Simulation summary

DFT-PBEsol run on AgCuSiTe4Zn in C2, No. 5 finished: enthalpy of mixing ΔH_mix from the I-42m end members Cu2ZnSiTe4 and Ag2ZnSiTe4 = 2.391 meV atom⁻¹